Calculated properties

With DFT-r2SCAN, we obtain for Sr$_3$Bi$_2$Se$_6$ (R$\bar{3}$m) a G of 19 GPa and an elastic modulus of 47 GPa. With DFT-r2SCAN, we obtain for MnFeB2 (Pmc21) (elements: metals) a formation energy E$_f$ of the most favorable swap defect between two different elements of 0.07 eV. Calculations on CuSn$_8$Ge$_{15}$O$_{48}$ (P1) with DFT-r2SCAN (remark: the magnetic order is undecided) yield a maximum on-site magnetic moment of 1.07 μ_B, a J$_s$ of 0.04 T and a FM stabilisation energy against the most favourable competing order of 0.0 meV per magnetic atom. With DFT-r2SCAN, we obtain for Ge$_5$Se$_6$ (C2/m) a volume per atom of 22.8 A^3/atom. With HSE06+D3, we obtain for CdBe4Te5 (I-4) a calculated smallest direct gap of 3.22 eV, a calculated E$_{gap}$ with SO coupling of 2.43 eV, a theoretical density of 5.61 g/cm3 and a formation energy with respect to competing phases of 26 meV atom⁻¹. With DFT-r2SCAN, we obtain for Ca$_{47}$NiSn$_{16}$O$_{16}$ (Fmm2) (remark: the magnetic order is undecided) a total magnetic moment per atom of 0.01 μB per atom. Calculations on Sc2TiIr5B2 (P4/mbm) with DFT-r2SCAN yield a particle elongation (Gibbs–Wulff construction) of 1, a flatness of the equilibrium crystal shape of 1.13, a Wulff area fraction of the main facet family of 45 %, a weighted surface energy of the Wulff shape of 2.415 J m⁻², an E$_f$ of a 5 nm nanoparticle of -0.717 eV atom⁻¹ and a sphericity of the Wulff shape of 0.96. Calculations on Ag$_2$HgGeS$_4$ (Pna2$_1$) with DFT-HSE06 yield a calculated energy gap of 1.52 eV. With DFT-r2SCAN, we obtain for a neutral Cu vacancy defect in stannite Cu$_2$HgSnSe$_4$ a total magnetic moment difference (cell with one vacancy minus perfect cell) of 0.00 μ_B. With r²SCAN, for its lowest face, we obtain for Ba$_2$Bi$_2$O$_5$ (P2$_1$/c) an E$_{surf}$ of 0.31 J m⁻² and an E$_{vac}$ − E$_{VBM}$ for this surface of 4.99 eV. With DFT-r2SCAN, we obtain for trirutile-type MgTa$_2$O$_6$ a particle elongation (Gibbs–Wulff construction) of 1.352, a flatness of the equilibrium crystal shape of 1, a Wulff area fraction of the main facet family of 43 %, a weighted surface energy of the Wulff shape of 1.26 J m⁻², an E$_f$ of a 5 nm nanoparticle of -3.018 eV atom⁻¹ and a sphericity of the Wulff shape of 0.92. Calculations on ZnMn2Se4 (Fd-3m) with DFT-r2SCAN yield a G of 19 GPa and an elastic modulus of 51 GPa. Calculations on YbB$_{12}$ (Fm$\bar{3}$m) with DFT-r2SCAN yield a particle elongation (Gibbs–Wulff construction) of 1, a flatness of the equilibrium crystal shape of 1, a weighted surface energy of the Wulff shape of 2.69 J m⁻², an E$_f$ of a 5 nm nanoparticle of -0.067 eV atom⁻¹ and a sphericity of the Wulff shape of 0.98. Calculations on CaWO$_4$ (P2/c) with DFT-r2SCAN yield a self-trapping energy for holes of 0.807 eV and a position of the hole polaron level relative to the valence band edge of 2.15 eV. With DFT-HSE06, we obtain for NaSmO2 (R-3m) (remark: 4f levels left out) a calculated smallest direct gap of 5.68 eV and a calculated E$_{gap}$ with SO coupling of 5.62 eV. Calculations on La3Co2Ga3 (C2/m) with DFT-r2SCAN yield a theoretical density of 7.06 g/cm3, a formation energy with respect to competing phases of 60 meV atom⁻¹, a cohesive energy E$_c$ of 4.18 eV atom⁻¹ and a DOS at E$_F$ of 0.50 per eV per atom.